Compound  Space group  Case  Theory  Remark  Result
BaYMg17  No. 160  -  r²SCAN  -  formation energy -0.04 eV atom⁻¹
FeSi23O48  No. 5  -  r²SCAN  -  formation energy -2.93 eV atom⁻¹
Ra3GeO5  I4/mcm  -  r2SCAN, without spin-orbit coupling, over all directions  -  effective mass of electrons 0.31 m_e
Fe5Pd7  No. 12  -  r²SCAN  -  bulk modulus B0 176 GPa
Sr4CuFe3O12  No. 229  ion: O, by: vacancy, directions: 1  a learned potential (on structures that it relaxed and DFT didn't)  -  activation energy for oxygen migration by the vacancy mechanism along the most favourable path, from a machine-learned interatomic potential 0.55 eV
Sc12Ni5Al  Immm  -  r²SCAN  -  rigidity modulus 32 GPa; modulus of elasticity in tension 84 GPa
Li3Ni4Ga2  No. 164  -  r²SCAN  -  formation energy -0.25 eV atom⁻¹
TaW7  No. 123  -  BEEF-vdW  -  D_calc 18.62 g/cc; total DOS at the Fermi energy 0.31 per eV per atom
NdPtAl3(110) surface  No. 107  -  r²SCAN  -  electron work function 3.94 eV
GeSi26C27(110) surface  No. 216  -  r²SCAN  may be polar  surface energy per unit area 3.16 J/m²
Co3Al3Si4  No. 229  -  r²SCAN  -  mean formation energy of a set of vacancies 2.02 eV
Hg4Te3Se(110) surface  No. 31  -  r2SCAN+rVV10  -  E_vac − E_VBM 5.26 eV
Ca5Al2Si3O14  P1  neutral O vacancy, O-rich  r²SCAN  -  E_form 5.70 eV
zinc-blende GeSi  F-43m  interstitial Mg  r²SCAN  -  effective volume of one added magnesium atom 11.1 Å³; net cell magnetic moment change ΔM for one added Mg atom 0.00 μ_B
pyrite-type magnesium ditelluride  No. 205  -  r2SCAN+rVV10  -  calculated direct band gap 1.35 eV
Gd3Pd6Ga2  No. 229  -  r²SCAN  -  formation energy -0.84 eV atom⁻¹